formula  space group  system  theory  volume [Å³ per atom]
HfZr2GeO8  P-4m2  at 16 GPa  SevenNet-l3i5 (machine-learned potential)  10.4
Al2GaInP4  Pm  -  GGA-PBE  22.2